DFT results

1. stannite CdCu2SiTe4 (I-42m, No. 121), Zn_Cu, site fraction 1/8: mBEEF (remark: doubtful: it includes the strain energy of another functional's geometry) substitution energy 0.37 eV
2. NiLaSb (P63/mmc, No. 194), (11-20) surface plane, 8.7 Å thick film: HSEsol (remark: doubtful: this k-mesh is coarse for a metal) electron affinity 3.62 eV
3. CrMoV2 (Fm-3m, No. 225), (110) surface plane, 6.3 Å thick film: PBEsol surface energy 3.17 J/m²
4. MgZn3Se3Te (R3m), (11-20) surface, 6.2 Å film: HSE06 mean distance to the nearest neighbour 2.457 Å, distance between the film's outermost nuclei 4.770 Å, shortest distance between two atoms 2.390 Å
5. HgAl2SeTe3 (P1), neutral Se-on-Te antisite (site 1 of 3), 35-atom cell, from the pure elements: AM05 (remark: doubtful: it includes the strain energy of another functional's geometry) formation energy -0.47 eV
6. orthorhombic SrSnO3 (Pnma), Zr substituting for Sn, 1 in 8: r²SCAN lattice constant a 5.744 Å, lattice constant b 8.104 Å, lattice constant c 5.732 Å, mean distance from the doped site to its 6 nearest neighbours 2.082 Å, change in volume per atom 0.637 %
7. Pd4Sr2P3 (I-4m2, No. 119), Cl_P (4-fold site), site fraction 1/15: r2SCAN+D3(BJ)-ATM substitution energy 0.16 eV
8. Au4Nb (I4/mmm, No. 139): HSE06 density of states within about 0.2 eV of the Fermi level 0.384 states/eV per atom
9. Al2Cu4Ti3 (P-3m1, No. 164), Ga_Al, site fraction 1/8: SevenNet-l3i5 (machine-learned potential) substitution energy 0.16 eV
10. Ni3ZrGe2 (P63/mmc, No. 194): r²SCAN volume 13.8 Å³ per atom
11. PdScMg2 (F-43m, No. 216), (110) surface plane, 4.7 Å thick film: r²SCAN work function 3.76 eV
12. In7GaSe6S2 (Pm), neutral O interstitial, 32-atom cell, from the pure elements: HSE06+D3(BJ) (remark: doubtful: it includes the strain energy of another functional's geometry) formation energy -2.30 eV
13. Al3B3N3SbP2 (P31m, No. 157): vdW-DF3-opt2 hole mass (harmonic mean over directions) 0.443 m_e, energy of mixing from AlBNP and AlBNSb in the P3m1 structure -3.164 meV/atom
14. InAgSeTe (R3m, No. 160), S_Te, site fraction 1/7: PBEsol substitution energy -0.51 eV
15. ZnPt5Ti4 (P4/mmm, No. 123), (110) surface plane, 7.9 Å thick film: PBEsol calculated band gap 0.00 eV
16. TaWMo5 (I4mm), neutral Ta-on-Mo antisite (site 5 of 5), 35-atom cell: r²SCAN density of states within about 0.4 eV of the Fermi level 0.448 states/eV per atom